r2SCAN+rVV10 predicts that Sc4TiN5 (space group I4/mmm, No. 139) has a lowest plasma energy E_p over electric-field directions of 2.42 eV, a second-highest principal plasma energy divided by the highest of 1, a planar-surface α_s of 64 %, a luminous transmittance in daylight (10 nm film) of 63 %, a negative of the ratio of the real to the imaginary part of the permittivity at 633 nm of 0.00 and a reflectance at 633 nm of 20 %.